Computed values

- CH3SeH on a Sn–Ge dimer of Si(100) at −1% strain: PySCF (PBE-D3) binding energy of the intact molecule 0.722 eV, barrier to moving the hydrogen 0.195 eV, binding energy of the split molecule 1.89 eV, energy released on splitting 1.17 eV